- Ga7P3Sb4 (space group Cm), neutral P-on-Ga antisite (site 4 of 7), 42-atom cell, from the pure elements: SG4 (remark: doubtful: it includes the strain energy of another functional's geometry) ΔEf 1.7 eV